Simulation summary

At the r²SCAN level, Ge2 Ni1 Y1 (No. 63) shows a volumetric mass density of 6.91 g/cm³, a signed distance to the hull of all other phases (positive above) of -16 meV/atom, an energy of cohesion of 4.88 eV/atom and a Fermi-level density of states of 0.39 per eV per atom.
According to r²SCAN, alpha-Ta2C (P-3m1) has an enthalpy of formation of -0.70 eV/atom. Experimentally, it has a formation enthalpy of -51 kcal/mol, or -0.737 eV/atom (298 K).
According to r²SCAN, Fe1 Mn1 (No. 221) has an enthalpy of formation of 0.13 eV/atom.
At the Eliashberg theory (on r2SCAN's linear response, with PBEsol's spin-orbit correction) level, C4 Hf3 Nb1 (No. 166) shows a coherence length ξ of the defect-free superconductor from r2SCAN, with any correction for spin-orbit interaction of 139 nm, a λ⟨ω²⟩ (r2SCAN, with any SOC correction) of 1118 meV² and a logarithmic average phonon frequency ω_log of 29.9 meV.
According to r2SCAN+U, a (011)-oriented surface of Cu2 Mo1 O4 (No. 70) has an E_vac − E_VBM of 5.92 eV.
According to r²SCAN, the (112) surface of Fe6CoSi (P4/mmm) has a work function Φ of 4.81 eV.
According to vdW-DF3-opt2, B1 Ba1 Ru1 (No. 129) has an enthalpy of formation of -0.21 eV/atom.
At the r2SCAN+rVV10 level, GaAlN2 (P3m1) shows a lattice thermal conductivity along the a axis at 300 K from the Boltzmann transport equation with r2SCAN of 220.40 W/mK, a r2SCAN lattice thermal conductivity κ_L in the b direction at 300 K from the phonon Boltzmann equation of 220.40 W/mK, a lattice thermal conductivity along [001] at 300 K obtained by solving the BTE with r2SCAN force constants of 135.22 W/mK, a mean free path above which phonons carry half of the heat at 300 K (Boltzmann transport, r²SCAN) of 524.3 nm, an average LTC at 300 K excluding isotope scattering, from r2SCAN Boltzmann transport calculations of 206.77 W/mK and a four-phonon contribution to the total scattering rate of heat-carrying phonons at 300 K (BTE, r2SCAN) of 2.7 %.